DFT results

Q: What does r2SCAN give for SnTi3C (space group Pm-3m)?
A: The maximum on-site magnetic moment is 0.42 μ_B, the μ_0M_s is 0.00 T, the absolute value of the spin polarization at EF is 0.00 % and the E(lowest non-FM order) − E(FM) is -14 meV per magnetic atom.

Q: What does r2SCAN give for ZnNiSr (space group Pnma)?
A: The modulus of rigidity (G) is 22 GPa and the Young's modulus of elasticity is 57 GPa.

Q: What does r2SCAN+rVV10 give for Hf3B4 (space group Immm)?
A: The elongation of the equilibrium crystal shape is 1.01, the flatness of the Wulff construction is 1.275, the area fraction of the dominant facet family in the Wulff shape is 43 %, the area-weighted mean surface energy from the Wulff construction is 2.98 J m⁻², the formation energy of a 5 nm nanoparticle is -0.653 eV atom⁻¹ and the sphericity of the Wulff shape is 0.92.

Task: estimate the r2SCAN+rVV10 result for Ag2Ba2Se3 (space group R-3m).
Answer: cell volume per atom 29.0 A^3/atom

Task: estimate the r2SCAN result for Zr7AuO16 (space group P1).
Answer: bulk modulus B0 197 GPa

Q: What does r2SCAN+rVV10 give for the (11-22) facet of SnGaS3 (space group P-31m) (remark: perhaps lowered by a distortion)?
A: The surface energy per unit area is 0.27 J m⁻².

Q: What does r2SCAN+rVV10 give for the (11-20) facet of Al3RhSc3Ge2 (space group P-62m)?
A: The surface energy per unit area is 1.61 J m⁻².

Task: estimate the r2SCAN result for Zr2Ti3Ge5O15 (space group Pmm2).
Answer: ρ 4.71 g/cm³, energy relative to competing phases 313 meV/atom and cohesive energy (E_coh) 5.84 eV atom⁻¹

Task: estimate the r2SCAN result for ordered Pd2Ge0.5Si0.5 (space group Pnma).
Answer: minimum anti-site pair energy 0.25 eV

Task: estimate the r2SCAN result for RuNd2LiO6 (space group P2_1/c).
Answer: ρ 6.82 g/cm³ and energy relative to competing phases -45 meV/atom

Task: estimate the r2SCAN+rVV10 result for holmium manganite (space group Pnma).
Answer: CBM effective mass 1.52 m_0

Task: estimate the G0W0 from r2SCAN result for orthorhombic beryllium silicon nitride (space group Pna2_1).
Answer: computed G₀W₀ quasiparticle band gap 7.41 eV

Task: estimate the r2SCAN result for BiSmO4 (space group C2/c).
Answer: cell volume per atom 13.8 A^3/atom

Task: estimate the r2SCAN+rVV10 result for CaPtO3 (space group Cmcm).
Answer: ρ 8.32 g/cm³, energy relative to competing phases -35 meV/atom and cohesive energy (E_coh) 5.20 eV atom⁻¹

Task: estimate the r2SCAN result for the (301) facet of Hf3Ge2 (space group P4/mbm).
Answer: vacuum work function 4.01 eV

Q: What does r2SCAN+rVV10 give for CdSb2 (space group I4122)?
A: The magnetic moment per atom is 0.00 Bohr magnetons per atom.